Computed values

Formula & Space group & Case & Theory & Remark & Substitution energy [eV] \\
\hline
Y2Se2HI & Pmm2 & S substituting for Se (10-fold site), 1 in 8 & SevenNet-l3i5 (machine-learned potential) & doubtful: it relaxed to a cell whose proportions differ from the given one's by over 8% & -0.25 \\